With DFT-r2SCAN, we obtain for ThRu2Ge2 (space group I4/mmm) a bulk modulus of elasticity of 164 GPa, a shear modulus G of 78 GPa and a Young's modulus of 203 GPa. With DFT-r2SCAN, we obtain for Rh4SnB2 (space group I4/mcm) a bulk modulus of elasticity of 193 GPa, a shear modulus G of 63 GPa and a Young's modulus of 171 GPa.